crystal; theory; remark; top optical phonon [cm⁻¹]
InTe-II; DFT-r2SCAN; without LO-TO splitting; 82